DFT results

According to r²SCAN+rVV10, NaLiSr2Br6 [R3] has an EFG Vzz (Na) of 0.076 ×10²¹ V/m², a quadrupole asymmetry parameter for sodium of 0.00, an absolute value of the nuclear quadrupole coupling constant of sodium of 0.190 MHz, a highest Na NQR frequency of 0.095 MHz, an EFG Vzz (Li) of 0.005 ×10²¹ V/m² and a quadrupole asymmetry parameter for lithium of 0.00.

According to r2SCAN, Ba2GaPd6Sb [R-3m] has an EFG Vzz (Ba) of -5.40 ×10²¹ V/m², a quadrupole asymmetry parameter for barium of 0.00, an absolute value of the nuclear quadrupole coupling constant of barium of 30.8 MHz, a highest Ba NQR frequency of 15.4 MHz, an EFG Vzz (Pd) of -10.5 ×10²¹ V/m² and a quadrupole asymmetry parameter for palladium of 0.76.

At the r2SCAN level, Ni14RhZn [Amm2] shows an EFG Vzz (Rh) of -2.40 ×10²¹ V/m², a quadrupole asymmetry parameter for rhodium of 0.44, an EFG Vzz (Zn) of -2.49 ×10²¹ V/m², a quadrupole asymmetry parameter for zinc of 0.12, an absolute value of the nuclear quadrupole coupling constant of zinc of 7.36 MHz and a highest Zn NQR frequency of 2.20 MHz.

According to r2SCAN, Mg3Pt2Sn [Pmc21] has an EFG Vzz (Sn) of 7.91 ×10²¹ V/m² and a quadrupole asymmetry parameter for tin of 0.19.

At the r²SCAN+rVV10 level, Cl13PRe2 [P2_1/m] shows an EFG Vzz (P) of 0.68 ×10²¹ V/m² and a quadrupole asymmetry parameter for phosphorus of 0.86.

According to r2SCAN, ordered RuGa0.75Al0.25 [Pmmm] has an EFG Vzz (Al) of -0.32 ×10²¹ V/m², a quadrupole asymmetry parameter for aluminum of 0.31, an absolute value of the nuclear quadrupole coupling constant of aluminum of 1.13 MHz and a highest Al NQR frequency of 0.334 MHz.

At the r2SCAN level, V6AuAs [Pm-3] shows an EFG Vzz (V) of 3.07 ×10²¹ V/m², a quadrupole asymmetry parameter for vanadium of 0.58, an absolute value of the nuclear quadrupole coupling constant of vanadium of 3.86 MHz, a highest V NQR frequency of 0.798 MHz, an EFG Vzz (As) of 1.69 ×10²¹ V/m² and a quadrupole asymmetry parameter for arsenic of 0.00.

At the r2SCAN level, Ag2GeMn2S6 [C2/m] shows an EFG Vzz (Ag) of -14.5 ×10²¹ V/m², a quadrupole asymmetry parameter for silver of 0.26, an EFG Vzz (Mn) of 1.97 ×10²¹ V/m², a quadrupole asymmetry parameter for manganese of 0.23, an absolute value of the nuclear quadrupole coupling constant of manganese of 15.7 MHz and a highest Mn NQR frequency of 4.67 MHz.